First-principles data

crystal; symmetry; case; method; remark; result
LuNiP; F-43m; -; DFT (PBEsol); doubtful; static dielectric constant 19.4
FePtNi2; P3m1; -; PW91; -; magnetization M 1.09 μB/atom
Pb₂Sc₂Se₅; P-3m1, #164; P-3m1 ordered phase, 43% dissimilar pairs; rev-vdW-DF2; -; volume per atom 26.6 Å³ per atom
Y2AlN3; Immm; -; r2SCAN meta-GGA; -; calculated VBM–CBM gap 1.07 eV